Task: estimate the r2SCAN meta-GGA result for ReWB (Ima2).
Answer: energy of formation -0.3 eV/atom

Q: What does r2SCAN+D4 give for sulfur tetrachloride (SCl₄) (P2/c)?
A: The energy of formation is -0.2 eV/atom.

Task: estimate the r2SCAN meta-GGA result for tetragonal CrB (I41/amd).
Answer: energy of formation -0.4 eV/atom
As measured, CrB (Cmcm) has a formation enthalpy of -75.3 kJ/mol, or -0.39 eV/atom (298.15 K).

Q: What does r2SCAN+rVV10 give for GaScBa₂Te₅ (Cmc2₁)?
A: The energy of formation is -1.5 eV/atom.

Task: estimate the r2SCAN+rVV10 result for barium hydride iodide (BaHI) (P4/nmm).
Answer: energy of formation -1.5 eV/atom

Q: What does r2SCAN meta-GGA give for Au₃Y₂Si (Cm)?
A: The energy of formation is -0.9 eV/atom.

Q: What does r2SCAN+U give for VCoK₂Cl₆ (R3̄)?
A: The energy of formation is -1.7 eV/atom.

Q: What does r2SCAN meta-GGA give for GeSO₃F₄ (C2)?
A: The energy of formation is -1.9 eV/atom.

Q: What does r2SCAN meta-GGA give for TcCuBa₂O₆ (I4/mmm)?
A: The energy of formation is -2.1 eV/atom.

Task: estimate the r2SCAN meta-GGA result for NaRhGe (Pnma).
Answer: energy of formation -0.4 eV/atom

Q: What does r2SCAN meta-GGA give for rhenium monosilicide (ReSi) (P2₁3)?
A: The energy of formation is -0.3 eV/atom.
As measured, it has a formation enthalpy of -52.7 kJ/mol (298 K).

Task: estimate the r2SCAN meta-GGA result for Fe₂CoO₂F₄ (P4₂/mnm).
Answer: energy of formation -2.1 eV/atom

Task: estimate the r2SCAN meta-GGA result for AlAu₂ (Pnma).
Answer: energy of formation -0.3 eV/atom
When AlAu2 (γ) is measured, the formation enthalpy is -104.7 kJ/mol.

Q: What does r2SCAN+rVV10 give for Ni5I2O12 (P1)?
A: The energy of formation is -0.8 eV/atom.

Task: estimate the r2SCAN meta-GGA result for V₂CaO₅ (C2/c).
Answer: energy of formation -2.9 eV/atom

Task: estimate the DFT (PBEsol) result for Fe₆Zr₄Ge₇ (Im3̄m).
Answer: energy of formation -0.4 eV/atom

Task: estimate the HSE06 hybrid DFT result for Cd₂F (P3̄m1).
Answer: energy of formation -0.9 eV/atom

Q: What does r2SCAN+U give for Mo₂W₂N₃F₉ (P1)?
A: The energy of formation is -2.0 eV/atom.

Task: estimate the r2SCAN+rVV10 result for cesium hexafluorobismuthate (CsBiF₆) (Fm3̄m).
Answer: energy of formation -2.4 eV/atom

Task: estimate the r2SCAN meta-GGA result for RhCaF₇ (Imma).
Answer: energy of formation -2.4 eV/atom

Task: estimate the r2SCAN meta-GGA result for IrOsSc₂ (Fm3̄m).
Answer: energy of formation -0.8 eV/atom

Task: estimate the r2SCAN meta-GGA result for CoFeP (P4/nmm).
Answer: energy of formation -0.4 eV/atom

Task: estimate the HSE06 hybrid DFT result for AlSrBO₄ (Cc).
Answer: energy of formation -3.0 eV/atom

Task: estimate the HSEsol result for LuLi₃O₃ (P2₁/m).
Answer: energy of formation -2.6 eV/atom

Task: estimate the DFT (PBE) result for Mg₂BaLi₂Si₂ (R3̄m).
Answer: energy of formation -0.3 eV/atom

Q: What does r2SCAN meta-GGA give for EuSrSi₄ (I4̄m2)?
A: The energy of formation is -0.5 eV/atom.

Task: estimate the r2SCAN+rVV10 result for SbAs₇ (P1).
Answer: energy of formation 0.0 eV/atom

Task: estimate the r2SCAN+U result for CrRb₂F₄ (P4/mmm).
Answer: energy of formation -2.9 eV/atom

Q: What does DFT (PBEsol) give for Pb₂TlSm (P4/mmm)?
A: The energy of formation is -0.4 eV/atom.

Task: estimate the rev-vdW-DF2 result for thallium bromide (TlBr) (I4₁md).
Answer: energy of formation -0.8 eV/atom
In experiments on TlBr (Pm-3m), the formation enthalpy is -0.8975 eV/atom (298.15 K).

Q: What does r2SCAN+rVV10 give for avogadrite (KBF4) (Pnma)?
A: The energy of formation is -3.3 eV/atom.
Experimentally, it has a formation enthalpy of -1887 kJ/mol (single crystal, 298 K, reaction calorimetry).

Task: estimate the DFT (PBE) result for B2 RuPu.
Answer: energy of formation -0.1 eV/atom